T2-MgAl2C2 (P-3m1) by r²SCAN+rVV10 => compression modulus 145 GPa
titanium selenide (Ti11Se4) (C2/m) by r2SCAN meta-GGA => compression modulus 123 GPa
HoTcAl intermetallic (Imma) by r2SCAN meta-GGA => compression modulus 129 GPa
Sc4ZrNi2Bi intermetallic (I4/mcm) by r2SCAN meta-GGA => compression modulus 71 GPa
scandium molybdenum oxide (ScMo2O6) (P21/c) by r2SCAN meta-GGA => compression modulus 225 GPa
platinum bismuth sulfide (Pt3Bi4S2) (P31m) by r²SCAN+rVV10 => compression modulus 55 GPa
barium zinc phosphide (BaZn2P2) (I4/mmm) by r2SCAN meta-GGA => compression modulus 61 GPa
lead bismuth selenide (PbBi2Se4) (R-3m) by r²SCAN+rVV10 => compression modulus 37 GPa
SrAu5Hg intermetallic (I-4m2) by r2SCAN meta-GGA => compression modulus 97 GPa
calcium osmium silicide (Ca3Os4Si4) (I-43m) by r2SCAN meta-GGA => compression modulus 143 GPa
Ca2 Mn1 Nd2 Ni1 O8 (P21) by r2SCAN meta-GGA => compression modulus 147 GPa
Li1 O8 Sb3 (C2/c) by r2SCAN meta-GGA => compression modulus 138 GPa
La2Ni intermetallic (Pnma) by r2SCAN meta-GGA => compression modulus 40 GPa
calcium lead tin telluride (Ca2PbSnTe4) (P4/mmm) by r²SCAN+rVV10 => compression modulus 44 GPa
iron cobalt germanide (Fe2CoGe) (Pmmn) by r2SCAN meta-GGA => compression modulus 152 GPa
Ge1 In1 Te3 (P-31m) by r2SCAN meta-GGA => compression modulus 18 GPa
indium tin selenide (In2SnSe4) (C2/m) by r²SCAN+rVV10 => compression modulus 46 GPa
FeGa4 intermetallic (Im-3m) by r2SCAN meta-GGA => compression modulus 89 GPa
magnesium titanium oxide (Mg6TiO8) (Fm-3m) by r²SCAN+U => compression modulus 148 GPa
Mg7Tl5 intermetallic (C2/m) by r²SCAN+rVV10 => compression modulus 41 GPa
calcium manganese oxide (Ca5MnO6) (C2/m) by r2SCAN meta-GGA => compression modulus 122 GPa
Ca5Al9 intermetallic (R-3m) by r2SCAN meta-GGA => compression modulus 53 GPa
lanthanum ruthenium telluride (La5RuTe4) (I4/m) by r2SCAN meta-GGA => compression modulus 49 GPa
Ag2 Ge1 Mn1 Te4 (I-42m) by r2SCAN meta-GGA => compression modulus 43 GPa